Calculated properties

## zinc silicon nitride in #166, under uniaxial strain of +1% in the [11-20] direction
DFT-r2SCAN results
cell parameter along the c axis: 14.89 Å
mass density: 5.854 g/cm3
avg. NN distance rNN: 1.976 Å
shortest Si–neighbor distance in the first coordination shell: 1.906 Å
distance from Si to its farthest first-shell neighbor: 1.926 Å
average transverse strain: -0.195 %